Calculated properties

| crystal | space group | case | theory | remark | electron affinity (EA) [eV] |
|---|---|---|---|---|---|
| PbMgBr4 | P2/m | sheet, 2 layers | TASK | - | 2.55 |
| VAgK2Cl6 | P-3m1 | (10-10) face, 5.9 Å film | r2SCAN | - | 4.44 |
| Sr3SSe2 | P-3m1 | (11-20) face, 8.7 Å film | HSE06 | - | 1.90 |
| CsMnInCl6 | P312 | (11-20) surface, 9.8 Å film | r2SCAN+rVV10 | - | 3.73 |
| SnSrS2 | Pmn21 | (0 1 0) face, 11.8 Å film | HSE12 | - | 1.90 |
| InSiTe3 | P-31m | sheet, 2 layers | HSE06+D3 | - | 4.33 |
| AuKSe | Cmcm | (0 1 0) face, 8.1 Å film | optPBE-vdW | - | 2.76 |
| Na2KP | Pmmn | (0 1 0) face, 12.8 Å film | PBEsol+D3(BJ)-ATM | - | 2.14 |
| VTiMnS4 | Cm | (0 1 0) face, 6.5 Å film | r2SCAN | doubtful | 4.61 |
| BaSbSe2F | P21/c | sheet, 2 layers | PBEsol+D3(BJ) | - | 4.41 |
| TlOCl | Pmmn | sheet, 1 layer | HSEsol | - | 6.18 |
| HfZrS2Te2 | - | sheet | optB88-vdW | - | 5.05 |